Simulation summary

With scalar-relativistic LDA, we obtain for an isolated pair of neutral Rb and Cs atoms (lowest electronic state found, relative to the separate atoms) (remark: not checked against measurements) an interaction energy ΔE_int at 3.75 Å of -0.513 eV. With r²SCAN+rVV10//rev-vdW-DF2, we obtain for the reaction Al(Me-amd)Cl2* → Al(Me-amd)Cl* + Cl* on Al-terminated θ-CuAl2(001) (Me-amd: N,N'-dimethylacetamidinate) (remark: the same calculation in rev-vdW-DF2 missed its lab check) an E_TS − E_IS, with the adsorbed reactant as initial state of 0.32 eV and a saddle-point energy with respect to the gaseous reactant of -1.68 eV. Calculations on Pt(111) slab, initially bare, with I surface coverage of 1.2 atoms per square nanometre (surface area of 0.80 nm² per cell) with r²SCAN+rVV10 (remark: from a provisional projection; r2SCAN+rVV10's magnetism here may be an artefact) yield a mean ICOHP per I–Pt bond for I adsorbed in an fcc hollow and coordinated to 3 Pt of -1.86 eV and an average ICOBI(I–Pt) (added I at fcc site, bound to 3 Pt) of 0.31. With PBE0-D3(BJ)//ωB97X-D3(BJ), we obtain for the reactant complex of the gas-phase oxidative addition Mo(CO)5 + SiH2Cl2 → MoH(SiHCl2)(CO)5 (singlet) (remark: not checked against measurements) a H(298 K) − ΣH(free reactants, 298 K) of -61.4 kJ mol⁻¹. Calculations on the vapor-phase conversion of Sn(CH₃)₄ and AlH₃ into SnH(CH₃)₃ and AlH₂(CH₃) by exchange of ligands with ωB97X-D3(BJ) yield a 298 K reaction entropy at 1 bar of 31.6 J/(mol K) and a ΔZPE of reaction of 1.4 kJ mol⁻¹. Calculations on S at the Σ5 (210)[001] symmetric tilt grain boundary in fcc Ir (substituting for Ir 0.8 Å from the boundary plane, one solute atom per 0.83 nm²) with r2SCAN (remark: this method missed its lab check; the solute relaxes over 1 Å off that site) yield a segregation energy relative to a substitutional site in bulk Ir (negative = favorable segregation) of -1.99 eV. Calculations on substitutional As on the Al site (AsAl) in wurtzite AlN in P6₃mc (lowest-energy configuration for each charge state) with DD-r²SCAN (remark: not checked against measurements) yield a lowest principal elastic dipole moment at charge +2 and E_F = E_v (positive sign: defect expands the lattice) of -6.5 eV, a P_2 (principal elastic dipole components ordered P_1 ≤ P_2 ≤ P_3, positive = expansive), q = +2, E_F = E_VBM of -6.5 eV and a maximum eigenvalue of the elastic dipole tensor P_ij for q = +2 and E_F = E_VBM (positive = expansive) of 12.9 eV. Calculations on the reaction HfCl4 → HfCl3* + Cl* at a full inhibitor layer of diethyl disulfide (bound by Et2S2 → 2 C2H5S*; 2.7 per nm²), less one molecule per cell, on W (110), bare (1.48 nm² supercell, gas pressure 10 Pa) with transition-state theory on rev-vdW-DF2//r²SCAN+rVV10 (remark: not checked against measurements; from a constrained structure, not a true saddle; the inhibitors move aside, over an unknown barrier; the rate leaves out the wait in a deeper state, so may be far too fast; the top may be a constrained point on the way into the layer; with estimated vibrations) yield a log10 of the net turnover frequency in s⁻¹ at 150 °C, neglecting competing reactions of 3.5, a log10 of the net turnover frequency in s⁻¹ at 250 °C, neglecting competing reactions of 2.8 and a log10 of the net turnover frequency in s⁻¹ at 350 °C, neglecting competing reactions of 2.2. Calculations on the elementary step C₂H₆* + * → C₂H₅* + H* on CoSi₂(111) with Si termination with optB88-vdW//rev-vdW-DF2 (remark: the same calculation in rev-vdW-DF2 missed its lab check) yield an E_TS − E_IS, with the adsorbed reactant as initial state of 1.32 eV and a saddle-point energy with respect to the gaseous reactant of 1.06 eV. With HSE06+rVV10 on r²SCAN+rVV10 geometries, we obtain for one Co atom on a free-standing trigonal-prismatic (1H) WS₂ monolayer with two adjacent S top-bottom pairs missing (remark: the same calculation in r2SCAN+rVV10 missed its lab check) a binding energy at the global-minimum site with respect to the free atom, positive if bound of 3.46 eV, a transition-state energy for penetration relative to the free atom of -0.81 eV, an energy relative to an adatom on the pristine sheet at its deepest site of -2.32 eV and an energy relative to an adatom on the pristine sheet at the transition state for passing through of 0.33 eV. With HSE06-D3(BJ)//r²SCAN+rVV10, we obtain for the reaction Co* + 2 Cl* + 2 C2H6(g) → Co vacancy + Co(C2H5)2(g) + 2 HCl(g) at a top Co atom (originally bonded to 5 Cl) on CoCl₂ (101̄4) (surface area of 1.49 nm² per cell) (remark: r2SCAN+rVV10 missed its lab check on which materials etch; another spin state is close in energy; its electronic state is in doubt) an overall ΔE per removed atom of 7.27 eV. Calculations on the polar Pca2₁ phase of Hf₀.₅Zr₀.₅O₂ with 6.25 cat.% Ge ((111) film with ε_xx = ε_yy = 0% in the film plane, one Hf₁₅Zr₁₅Ge₂O₆₄ SQS supercell, homogeneous reversal, former spacer layers carrying the polarization afterwards and former polar layers acting as spacers) with r2SCAN (remark: not checked against measurements) yield an energy of the polarization-reversed state with respect to the starting state, for a fixed dopant arrangement of 0.0 meV per formula unit and a P_sp (half the switching charge along c) of 41.4 μC/cm².